Calculated properties

diamond cubic Si, (F_i + O_i) complex, charge +1, C1 but nearly Cs symmetry, local vibrational mode: the 2nd highest of 3
functional: r2SCAN meta-GGA
vibrational frequency in the harmonic approximation: 698 cm-1
harmonic vibrational frequency (64-site supercell, single k-point): 717 cm-1
harmonic LVM frequency with the defect's ¹⁶O replaced by ¹⁸O: 687 cm-1

substrate-free 1L 1T-SnSe2 containing an intralayer N interstitial
functional: rev-vdW-DF2
remark: the same atoms are lower as another defect; not checked against measurements
binding energy of the free neutral atom to the sheet (positive if bound): 3.09 eV

beta-Si3N4 (P63/m), Sn on Si's site, charge -1, spin 1/2, about Cs symmetry, nucleus: N with 2 Si at 1.67 to 1.69 Å and 1 Sn at 2.05 Å, 2.05 Å from the atom with the most spin, mean of 2 alike
functional: r2SCAN on HSE06 geometries
remark: this charge is never the stable one
e²Qq/h (¹⁴N): -1.84 MHz
integrated spin magnetization in the atom's Voronoi volume: 0.124 electrons

non-crystalline InGaZnO4, O atom (bonded to 2 In and 2 Ga at 1.92 to 2.16 Å), defect-free quenched configuration #5
functional: r2SCAN with semicore states
remark: such values missed their lab check; a learned potential made the glass
¹⁷O C_Q: 2.49 MHz

fluorite-type PtGa2 (Fm-3m), (111) top surface, current in that plane and perpendicular to [10-1], single crystal with fully diffuse surfaces
functional: r2SCAN + a Boltzmann size-effect model
remark: not checked against measurements; its bulk resistivity comes from a calculation that missed its lab check
ρ_film (5 nm, 295 K): 19.3 μΩ cm
ρ_film (10 nm, 295 K): 14.8 μΩ cm
ρ_film (20 nm, 295 K): 12.6 μΩ cm

gas-phase fragmentation [PbOCl]⁺ (rearranged structure) → O⁺ + PbCl
functional: ωB97M-V//ωB97X-D3(BJ)
remark: not checked against measurements
0 K dissociation energy: 8.08 eV

amorphous In-Zn mixed oxide with a molar In-to-Zn ratio of 1:3, Zn atom (bonded to 4 O and 1 H; to 4 O without the defect; 1.83 Å from the defect) at interstitial H (charge -1; as H on metal; nearest metals Zn at 1.6 Å, Zn at 1.8 Å, Zn at 1.8 Å, Zn at 2.5 Å and Zn at 3.3 Å)
functional: HSE06 on r2SCAN geometries
remark: such values missed their lab check; a learned potential made the glass; usually not the lowest form at this charge
⁶⁷Zn quadrupolar coupling constant C_Q: 10.5 MHz

F⁻ attack on Si(OH)3-H in water with cleavage of the Si–H bond, 1 M etchant, 3 more waters treated explicitly, associative channel
functional: ωB97M-V/C-PCM//B3LYP-D4
remark: this method missed its lab check
Δ‡G at 25 °C (greatest increase from the reactants or any preceding local minimum): 67.7 kJ mol⁻¹
log10 k (Eyring, per bond, k in s⁻¹, 25 °C, 1 M etchant): 0.9

wurtzite AlN with substitutional Hf (8.33% of cations) and substitutional C (8.33% of anions), unstressed, disorder represented by a single Al44Hf4C4N44 quasirandom cell
functional: DFT-LDA
remark: not checked against measurements
a: 3.158 angstrom
c-axis lattice constant: 4.905 angstrom

H_i in the interfacial region of SiO2 on Si(110), 1.5 Å on the Si side of interface 1, coordinated by 2 Si at charge +1 and by 1 Si at charge -1
functional: HISS
remark: one site in one model; a metastable level in HSE06; its depth differs with its charge; the same calculation in HSE06 missed its lab check
trap energy ET − EV for the 0/-1 transition, referenced to the Si valence band: 1.06 eV

rock-salt MgO, Sn_Mg
functional: HSE06 hybrid DFT
shortest Sn–O separation, defect charge +2: 2.05 angstrom
displacement of Sn from the lattice site in charge state +2: 0.01 angstrom

OH-terminated amorphous SiO2 (4.1 OH nm⁻²), HfCl4 adsorbed on a full inhibitor layer of trimethoxy(propyl)silane (bound by Si(nPr)(OMe)3 + H* → SiC5H13O2* + CH4O; 2.8 per nm²), slab cell with a surface area of 1.45 nm²
functional: rev-vdW-DF2//r2SCAN+rVV10
remark: not checked against measurements; one patch of a glass that a learned potential made; the slab has a lower form
molecular adsorption energy (negative if bound): -0.78 eV

N/Ti-terminated TiN(100) with adsorbed Ti(HF)NF2
functional: r2SCAN+rVV10//rev-vdW-DF2
remark: the same calculation in rev-vdW-DF2 missed its lab check; a bond is so stretched that an adsorbate may be little more than its pieces; some starts fell apart, so it may be short-lived
ΔE_form (ref. Ti(s), HF(g), NH3(g), H2(g)): -5.69 eV

BMe3 adsorbed on bare Ge(100), with buckled dimers (p(2×2)), molecularly adsorbed at 0.78 per nm²
functional: r2SCAN+rVV10
shortest bond length between an B atom of the adsorbate and an Ge atom of the surface: 2.29 angstrom
largest-magnitude change in B-C bond length on adsorption (signed): 0.046 angstrom

reaction H2* → 2 H* on Ru(0001) precovered with 2.5 chd per nm², 1.59 nm² cell, chd: 1,3-cyclohexadiene
functional: optB88-vdW//rev-vdW-DF2
remark: the same calculation in rev-vdW-DF2 missed its lab check on clean surfaces' barriers; an adsorbed state may be short-lived
ETS − EIS, with the adsorbed reactant as initial state: 0.02 eV

amorphous In-Ga-Zn oxide (In:Ga:Zn = 10:1:1), O atom (bonded to 4 In; 2.93 Å from the defect) at interstitial H (charge -1; as H on metal; nearest metals In at 1.8 Å, In at 2.1 Å, In at 2.8 Å, In at 2.8 Å and In at 2.8 Å)
functional: r2SCAN meta-GGA
remark: such values missed their lab check; a learned potential made the glass; usually not the lowest form at this charge
¹⁷O C_Q: -1.41 MHz
asymmetry ηQ of the quadrupole coupling tensor: 0.78

gas-phase reaction GeMe4 + H2O → GeMe3(OH) + CH4
functional: PBE0-D3(BJ)
remark: not checked against measurements
ΔH_rxn at 298 K: -48.5 kJ mol⁻¹
reaction entropy at 298 K and 1 bar: 13 J/(mol K)

rutile TiO2–SiO2 with (100) superlattice ordering, P2/m phase, 7/1 cation-layer periodicity, no external stress
functional: r2SCAN+rVV10
remark: not checked against measurements
mean titanium–ligand distance: 1.947 angstrom
shortest Ti bond length: 1.900 angstrom
Ti effective coordination number: 5.9
maximum Ti displacement from the ideal position: 0.16 angstrom
mean silicon–ligand distance: 1.818 angstrom
shortest Si bond length: 1.753 angstrom

gas-phase ion-pair formation e⁻ + SiMe3F → SiMe3⁺ + F⁻ + e⁻
functional: ωB97M-V//ωB97X-D3(BJ)
remark: not checked against measurements
thermochemical reaction threshold ΔE(0 K): 9.64 eV

rutile MgF2 (P42/mnm), interstitial Cu
functional: r2SCAN meta-GGA
remark: the spin is unsure; a lower state may be missing
Cu site-projected magnetic moment inside the PAW augmentation sphere, defect charge +2: 0.76 Bohr magnetons
Cu site-projected magnetic moment inside the PAW augmentation sphere, defect charge 0: 0.27 Bohr magnetons

gas-phase dissociation SnMe3(acac) → SnMe2(acac) + CH3, acac: acetylacetonato
functional: r2SCAN-D4//ωB97X-D3(BJ)
remark: not checked against measurements
BDE(0 K): 2.51 eV

lone copper adatom at a B step on Cu(111) whose edge has tantalum in every second site
functional: transition-state theory on RPBE with r2SCAN+rVV10's prefactor
remark: the same calculation in r2SCAN+rVV10 missed its lab check on barriers; the adatom is metastable, as it's lower once it enters or rearranges the surface; the added element's arrangement is assumed; the prefactor is assumed, and may be tenfold off; only a scale, as the barrier is under 3 kT
interlayer mass-transport rate per path, exchange mechanism, downward, at 100 °C: 1.6e+11 s⁻¹
interlayer mass-transport rate per path, exchange mechanism, downward, at 250 °C: 3.4e+11 s⁻¹
interlayer mass-transport rate per path, exchange mechanism, downward, at 400 °C: 5.1e+11 s⁻¹

glassy SiO_x at x = 1.5 (Si44O66 structural model), reaction Si-Si + HF → Si-F + H-Si of one molecule with one Si-Si bond, single reaction site chosen for low ETS, 2.42 Å bond, first shell of attacked Si: 2 O and 2 Si, of leaving Si: 2 O and 2 Si, θ at the leaving atom = 101°, 105° and 125° relative to the bond
functional: r2SCAN+rVV10
remark: the glass is a bond-switching model; other bonds change too
change in zero-point energy from the isolated gas molecule and empty glass to the transition state: -0.06 eV

vapor-phase elimination of atomic H from TeHF to give TeF
functional: ωB97M-V//ωB97X-D3(BJ)
remark: not checked against measurements
BDE(0 K): 2.59 eV